DFT results

Task: estimate the LDA result for KCuTe (space group No. 187) (remark: doubtful: it includes the strain energy of another functional's geometry).
Answer: energy of formation -0.56 eV/atom

Task: estimate the GGA-PBEsol result for ZnCdHg6S4Te2Se2 (space group No. 8).
Answer: energy of formation -0.28 eV/atom